formula & symmetry & system & theory & remark & result \\
\hline
SrBa$_2$SeO$_6$ & Fm-3m & - & DD-r²SCANH & - & calculated largest gap near E$_F$ 5.839 eV; calculated electronic gap between occupied and empty levels 5.839 eV \\
BiSnNi & R-3m & (11-20) surface, 4.2 Å thick film & r²SCAN & doubtful & electronic DOS in a window of about ±0.2 eV centered on the Fermi energy 0.255 states/eV per atom \\
Sn$_4$SbP$_2$ & R-3m & (11-20) surface, 10.2 Å thick film & HSE06 & doubtful: it includes the strain energy of another functional's geometry & specific surface energy 0.39 J m⁻² \\
AlIn$_4$CuSe$_8$ & P-42m & - & r²SCAN & - & enthalpy of formation -0.71 eV per atom \\